DFT results

At the TM level, a (100) slab of SrAg2GaSi (~9 Å thick, indexed on the ordered crystal's axes, outermost Ag replaced by Au) shows an electronic DOS in a window of about ±0.2 eV centered on the Fermi energy of 0.363 states/eV per atom.
At the r2SCAN meta-GGA level, a S dopant on an O site (S_O) (next to 2 Sc, 1 V and 1 Zn) in ScZnVO4 (#74) (substitution level 1/16) (remark: doubtful: the cells may differ in a second way, such as a distortion that only some of them made, so their differences needn't come from the stated change) shows an electronic DOS in a window of about ±0.4 eV centered on the Fermi energy of 0.103 states/eV per atom.